DFT results

Crystal, Case, Theory, Remark, Minimum bond distance r_min(N–Si) [Å], N-Si bond length (max) [Å]
a-Si3N4 surface at coverages of 4.3 nm⁻² for NH2 and 4.3 nm⁻² for NH, "surface N atom (bonded to 3 Si; 3.6 Å below the adsorbate-free surface's top heavy atom) beside intact adsorbed Sn(NMe2)4, coverage 0.86 per nm²", r2SCAN+rVV10, "one small patch, and a learned potential made the glass; the surface is metastable, as it has a lower form; partly dissociated, with a bond stretched by over 18%; a bond of the surface opens", 1.74, 1.81